First-principles data

Crystal	Case	Method	Shortest bond from adsorbate Ru to surface Ru [Å]	Shortest bond from adsorbate C to surface Ru [Å]	Shortest bond from adsorbate O to surface Ru [Å]	Longest Ru-C bond length within the adsorbate [Å]	Longest C-C bond length within the adsorbate [Å]	Longest C-O bond length within the adsorbate [Å]
Ru(chd)(CO)3 adsorbed on Ru(0001) precovered with 10.1 O per nm²	1.59 nm² cell, chd: 1,3-cyclohexadiene	rev-vdW-DF2	2.73	2.19	2.15	2.26	1.54	1.25